Calculated properties

Crystal, Space group, Functional, Result
K2CuPu3O12, P-1, r2SCAN+U, magnetic moment on the copper atom 0.55 μB
LaCoZn3, P21/m, r2SCAN, magnetic moment on the lanthanum atom -0.05 μB; magnetic moment on the cobalt atom 1.73 μB
VMn4Co10Si5, R-3m, r2SCAN, magnetic moment on the vanadium atom 0.21 μB
Na2LiHgF6, P1, r2SCAN, magnetic moment on the mercury atom 0.33 μB
Tl3InCr2Se6, C2/m, r2SCAN+rVV10, magnetic moment on the indium atom 0.04 μB; magnetic moment on the chromium atom 2.98 μB
SrW2O6, C2/m, r2SCAN+U, magnetic moment on the tungsten atom 0.45 μB
Am(HF)(BF4)2F, P21/m, r2SCAN, magnetic moment on the americium atom 5.37 μB
Ba6Pt2Zn, P-31m, r2SCAN, magnetic moment on the zinc atom 0.08 μB
Ti3VPd, Ima2, r2SCAN, magnetic moment on the vanadium atom 0.30 μB
Co3InN, Pm-3m, r2SCAN, magnetic moment on the cobalt atom 1.09 μB; magnetic moment on the indium atom -0.04 μB; magnetic moment on the nitrogen atom 0.15 μB